Calculated properties

*CH3CH → *CH3C + *H on t-MoSi2(112) (tetragonal phase, Si-terminated) by harmonic transition-state theory on r2SCAN+rVV10//rev-vdW-DF2 (remark: the same calculation in rev-vdW-DF2 missed its lab check on barriers) → log10(kf/s⁻¹) at 200 °C 5.2, log10(kf/s⁻¹) at 300 °C 6.6, log10(kf/s⁻¹) at 400 °C 7.6, log10 of the reverse rate constant in s⁻¹ at 300 °C, per site at unit coverages 2.8
step RhCl(CO)2* + B* → Rh(CO)2* + BCl* on Rh(111) with a preadsorbed B coverage of 23.8 nm⁻², surface cell area 1.01 nm² by harmonic transition-state theory on RPBE//rev-vdW-DF2 (remark: the surface itself rearranges; an adsorbed state may be short-lived; it may split as it lands; the layer has a lower arrangement that the search missed; the barrier may be too high, as the path starts above the reactants' lowest state; the layer rearranges into a lower form than its reference; may be too fast, as any rise to the separated fragments isn't counted) → log10(kf/s⁻¹) at 200 °C, per site at unit coverages -10.7, log10(kf/s⁻¹) at 300 °C, per site at unit coverages -6.6, log10(kf/s⁻¹) at 400 °C, per site at unit coverages -3.7
CH3CH2CH2CH3(a) → CH3CH2CH2CH2(a) + H(a) on the W(110) facet by harmonic transition-state theory on r2SCAN+rVV10//rev-vdW-DF2 (remark: the same calculation in rev-vdW-DF2 missed its lab check on barriers) → log10(kf/s⁻¹) at 200 °C 6.8, log10(kf/s⁻¹) at 300 °C 7.8, log10(kf/s⁻¹) at 400 °C 8.4, log10 of the reverse rate constant in s⁻¹ at 300 °C, per site at unit coverages -1.6, log₁₀ of the surface reaction probability per collision from the gas phase at 300 °C -2.9
the reaction CHCHO* + O* → CCHO* + OH* on Mo(321) by harmonic transition-state theory on optB88-vdW//rev-vdW-DF2 (remark: the same calculation in rev-vdW-DF2 missed its lab check on barriers) → log10(kf/s⁻¹) at 200 °C, per site at unit coverages 1.0, log10(kf/s⁻¹) at 300 °C, per site at unit coverages 3.0, log10(kf/s⁻¹) at 400 °C, per site at unit coverages 4.5, log10 of the reverse rate constant in s⁻¹ at 300 °C, per site at unit coverages 4.4
SiI2OC(CH3)(CHC(CH3)(O))(a) → acac(a) + SiI2(a) on CoSi (100) with Co/Si termination, acac: acetylacetonate by harmonic transition-state theory on rev-vdW-DF2 (remark: this method missed its lab check on barriers; an adsorbate has partly split; the barrier may be too low, as DFT didn't follow the whole path) → log10(kf/s⁻¹) at 200 °C 5.8, log10(kf/s⁻¹) at 300 °C 7.0, log10(kf/s⁻¹) at 400 °C 7.8
scission of surface-bound CCHCHCCHCC into surface-bound CHCHC and CCHCC on Ru(10-15) by harmonic transition-state theory on optB88-vdW//rev-vdW-DF2 (remark: the same calculation in rev-vdW-DF2 missed its lab check on barriers) → log10(kf/s⁻¹) at 200 °C 0.2, log10(kf/s⁻¹) at 300 °C 2.5, log10(kf/s⁻¹) at 400 °C 4.1, log10 of the reverse rate constant in s⁻¹ at 300 °C, per site at unit coverages 2.7
the reaction Al(N(CH3)2)3Cl* → Al(N(CH3)2)2Cl* + N(CH3)2* on Al-terminated RuAl(100) by harmonic transition-state theory on r2SCAN+rVV10//rev-vdW-DF2 (remark: the same calculation in rev-vdW-DF2 missed its lab check on barriers) → log10(kf/s⁻¹) at 200 °C 5.9, log10(kf/s⁻¹) at 300 °C 7.1, log10(kf/s⁻¹) at 400 °C 7.9, log10 of the reverse rate constant in s⁻¹ at 300 °C, per site at unit coverages 6.1
reaction Cu(CH3CH(CH2)CH3)* → Cu(CH3C(CH2)CH3)* + H* on Al-terminated θ-CuAl2(001) by harmonic transition-state theory on r2SCAN+rVV10//rev-vdW-DF2 (remark: the same calculation in rev-vdW-DF2 missed its lab check on barriers; the barrier may be too low, as DFT didn't follow the whole path) → log10(kf/s⁻¹) at 200 °C 7.7, log10(kf/s⁻¹) at 300 °C 8.6, log10(kf/s⁻¹) at 400 °C 9.3, log10 of the reverse rate constant in s⁻¹ at 300 °C, per site at unit coverages 8.6
the reaction SiI2N(C(CH3)(NCH3))(CH3)* → SiIN(C(CH3)(NCH3))(CH3)* + I* on Ni-terminated δ-Ni2Si(100) (axes b < a < c) by harmonic transition-state theory on optB88-vdW//rev-vdW-DF2 (remark: the same calculation in rev-vdW-DF2 missed its lab check on barriers) → log10(kf/s⁻¹) at 200 °C 12.2, log10(kf/s⁻¹) at 300 °C 12.3, log10(kf/s⁻¹) at 400 °C 12.3
surface reaction HCl_ads → Cl_ads + H_ads on the Si termination of IrSi(011) (cell parameters b < a < c) by harmonic transition-state theory on rev-vdW-DF2 (remark: this method missed its lab check on barriers) → log10(kf/s⁻¹) at 200 °C 12.1, log10(kf/s⁻¹) at 300 °C 12.1, log10(kf/s⁻¹) at 400 °C 12.1, log10 of the reverse rate constant in s⁻¹ at 300 °C, per site at unit coverages 1.0, log₁₀ of the surface reaction probability per collision from the gas phase at 300 °C -0.1
Rh(PF3)* → Rh* + PF3* step on aluminum/rhodium-terminated RhAl(110) by harmonic transition-state theory on optB88-vdW//rev-vdW-DF2 (remark: the same calculation in rev-vdW-DF2 missed its lab check on barriers) → log10(kf/s⁻¹) at 200 °C 1.3, log10(kf/s⁻¹) at 300 °C 3.2, log10(kf/s⁻¹) at 400 °C 4.6, log10 of the reverse rate constant in s⁻¹ at 300 °C, per site at unit coverages 4.0
Cu(P(CH3)3)(acac)* → Cu(acac)* + P(CH3)3* on the Cu(111) surface, acac: acetylacetonate by harmonic transition-state theory on optB88-vdW//rev-vdW-DF2 (remark: the same calculation in rev-vdW-DF2 missed its lab check on barriers) → log10(kf/s⁻¹) at 200 °C 7.8, log10(kf/s⁻¹) at 300 °C 8.6, log10(kf/s⁻¹) at 400 °C 9.1, log10 of the reverse rate constant in s⁻¹ at 300 °C, per site at unit coverages 8.7, log₁₀ of the surface reaction probability per collision from the gas phase at 300 °C 0.0
*Ta(CH3)4Cl → *Ta(CH3)3Cl + *CH3 on the Al-terminated (110) facet of Al3Ta by harmonic transition-state theory on r2SCAN+rVV10//rev-vdW-DF2 (remark: the same calculation in rev-vdW-DF2 missed its lab check on barriers; the barrier may be too low, as DFT didn't follow the whole path) → log10(kf/s⁻¹) at 200 °C 12.4, log10(kf/s⁻¹) at 300 °C 12.5, log10(kf/s⁻¹) at 400 °C 12.6, log10 of the reverse rate constant in s⁻¹ at 300 °C, per site at unit coverages 2.7
the reaction Ni(dmap)* → Ni(CH3N(CH3)CH2C(CH3)O)* + H* on Ni/Si-terminated NiSi(010) (axes b < a < c), dmap: 1-dimethylamino-2-propoxide by harmonic transition-state theory on RPBE//rev-vdW-DF2 (remark: the barrier may be too low, as DFT didn't follow the whole path) → log10(kf/s⁻¹) at 200 °C -2.0, log10(kf/s⁻¹) at 300 °C 0.6, log10(kf/s⁻¹) at 400 °C 2.5, log10 of the reverse rate constant in s⁻¹ at 300 °C, per site at unit coverages 4.4
surface reaction MoCl5* + Si* → MoCl4* + SiCl* on the Si-terminated Mo3Si(110) surface by harmonic transition-state theory on rev-vdW-DF2 (remark: this method missed its lab check on barriers; a lower path, on which other bonds change too, may exist) → log10(kf/s⁻¹) at 200 °C, per site at unit coverages 5.8, log10(kf/s⁻¹) at 300 °C, per site at unit coverages 7.0, log10(kf/s⁻¹) at 400 °C, per site at unit coverages 7.9, log10 of the reverse rate constant in s⁻¹ at 300 °C, per site at unit coverages 4.2
dissociation of adsorbed AlH3(N(CH3)3) into adsorbed AlH3 and adsorbed N(CH3)3 on Al/Ni-terminated NiAl(110) by harmonic transition-state theory on optB88-vdW//rev-vdW-DF2 (remark: the same calculation in rev-vdW-DF2 missed its lab check on barriers; only an estimate, as no saddle converged) → log10(kf/s⁻¹) at 200 °C 6.3, log10(kf/s⁻¹) at 300 °C 7.8, log10(kf/s⁻¹) at 400 °C 8.8, log10 of the reverse rate constant in s⁻¹ at 300 °C, per site at unit coverages 9.3, log₁₀ of the surface reaction probability per collision from the gas phase at 300 °C 0.0
the reaction O2* → 2 O* on Ir(111) precovered with 1.9 CH2CHCH2 per nm², 1.03 nm² cell by harmonic transition-state theory on optB88-vdW//rev-vdW-DF2 (remark: the same calculation in rev-vdW-DF2 missed its lab check on clean surfaces' barriers) → log10(kf/s⁻¹) at 200 °C 12.5, log10(kf/s⁻¹) at 300 °C 12.6, log10(kf/s⁻¹) at 400 °C 12.6, log10 of the reverse rate constant in s⁻¹ at 300 °C, per site at unit coverages -6.5
the reaction MoO2(NH3)Br2* → MoO2(NH3)Br* + Br* on Mo/N-terminated β-Mo2N(001) by harmonic transition-state theory on rev-vdW-DF2 (remark: this method missed its lab check on barriers; further bonds break past the saddle) → log10(kf/s⁻¹) at 200 °C 8.3, log10(kf/s⁻¹) at 300 °C 9.2, log10(kf/s⁻¹) at 400 °C 9.8, log10 of the reverse rate constant in s⁻¹ at 300 °C, per site at unit coverages 8.3
*CH3CH(CH3)NCH → *CH3CH(CH2)NCH + *H on the Al/Co-terminated CoAl(110) facet by harmonic transition-state theory on rev-vdW-DF2 (remark: this method missed its lab check on barriers) → log10(kf/s⁻¹) at 200 °C 4.4, log10(kf/s⁻¹) at 300 °C 5.8, log10(kf/s⁻¹) at 400 °C 6.8, log10 of the reverse rate constant in s⁻¹ at 300 °C, per site at unit coverages 4.0
elementary step SiCl3I* + * → SiCl2I* + Cl* on NiSi2(111) with Si termination by harmonic transition-state theory on r2SCAN+rVV10//rev-vdW-DF2 (remark: the same calculation in rev-vdW-DF2 missed its lab check on barriers) → log10(kf/s⁻¹) at 200 °C 0.6, log10(kf/s⁻¹) at 300 °C 2.9, log10(kf/s⁻¹) at 400 °C 4.5, log10 of the reverse rate constant in s⁻¹ at 300 °C, per site at unit coverages -8.0, log₁₀ of the surface reaction probability per collision from the gas phase at 300 °C -9.8
reaction TiCl2(a) → TiCl(a) + Cl(a) on Al-terminated γ-TiAl(110) by harmonic transition-state theory on RPBE//rev-vdW-DF2 (remark: may include the slab's own magnetism) → log10(kf/s⁻¹) at 200 °C 3.2, log10(kf/s⁻¹) at 300 °C 4.8, log10(kf/s⁻¹) at 400 °C 6.0, log10 of the reverse rate constant in s⁻¹ at 300 °C, per site at unit coverages 10.3
the reaction Co(CH2CHCH2)(CO)* → Co(CO)* + CH2CHCH2* on Si-terminated CoSi2(111) by harmonic transition-state theory on r2SCAN+rVV10//rev-vdW-DF2 (remark: the same calculation in rev-vdW-DF2 missed its lab check on barriers) → log10(kf/s⁻¹) at 200 °C 6.5, log10(kf/s⁻¹) at 300 °C 7.9, log10(kf/s⁻¹) at 400 °C 8.8, log10 of the reverse rate constant in s⁻¹ at 300 °C, per site at unit coverages 3.1
SiClF(a) → SiCl(a) + F(a) on the Si-terminated (111) face of TiSi2, Strukturbericht C54 by harmonic transition-state theory on RPBE//rev-vdW-DF2 → log10(kf/s⁻¹) at 200 °C 4.3, log10(kf/s⁻¹) at 300 °C 5.8, log10(kf/s⁻¹) at 400 °C 6.8, log10 of the reverse rate constant in s⁻¹ at 300 °C, per site at unit coverages 8.2
elementary step NH3* + * → NH2* + H* on TaSi2(10-12) with Si termination by harmonic transition-state theory on RPBE//rev-vdW-DF2 → log10(kf/s⁻¹) at 200 °C 3.1, log10(kf/s⁻¹) at 300 °C 4.8, log10(kf/s⁻¹) at 400 °C 6.0, log10 of the reverse rate constant in s⁻¹ at 300 °C, per site at unit coverages -0.1, log₁₀ of the surface reaction probability per collision from the gas phase at 300 °C -8.1
SiN(C(CH3)(NCH3))(CH3)* → Me-amd* + Si* on Ni(111), Me-amd: N,N'-dimethylacetamidinate by harmonic transition-state theory on RPBE//rev-vdW-DF2 → log10(kf/s⁻¹) at 200 °C 4.0, log10(kf/s⁻¹) at 300 °C 5.5, log10(kf/s⁻¹) at 400 °C 6.5, log10 of the reverse rate constant in s⁻¹ at 300 °C, per site at unit coverages 10.7
the reaction SiHCl2* → SiCl2* + H* on Si/Ti-terminated Ti5Si3(0001) by harmonic transition-state theory on r2SCAN+rVV10//rev-vdW-DF2 (remark: the same calculation in rev-vdW-DF2 missed its lab check on barriers; run without spin, with rev-vdW-DF2's change with spin added; the program warned about an electronic state) → log10(kf/s⁻¹) at 200 °C 8.7, log10(kf/s⁻¹) at 300 °C 9.5, log10(kf/s⁻¹) at 400 °C 10.1, log10 of the reverse rate constant in s⁻¹ at 300 °C, per site at unit coverages 1.1
surface reaction AlH3* + ScBr3* ⟶ AlH3Br* + ScBr2* on the Al/Sc-terminated Al3Sc(111) slab by harmonic transition-state theory on r2SCAN+rVV10//rev-vdW-DF2 (remark: the same calculation in rev-vdW-DF2 missed its lab check on barriers; the saddle is only one stage's, and another may be higher; DFT didn't follow the whole path) → log10(kf/s⁻¹) at 200 °C, per site at unit coverages -0.2, log10(kf/s⁻¹) at 300 °C, per site at unit coverages 2.2, log10(kf/s⁻¹) at 400 °C, per site at unit coverages 4.0
the reaction (Cp)* → cyclo[CCHCHCHCH]* + H* on Si-terminated MnP-type RhSi(011) (axes b < a < c) by harmonic transition-state theory on rev-vdW-DF2 (remark: this method missed its lab check on barriers; the barrier may be too low, as DFT didn't follow the whole path) → log10(kf/s⁻¹) at 200 °C 1.5, log10(kf/s⁻¹) at 300 °C 3.4, log10(kf/s⁻¹) at 400 °C 4.8, log10 of the reverse rate constant in s⁻¹ at 300 °C, per site at unit coverages 5.6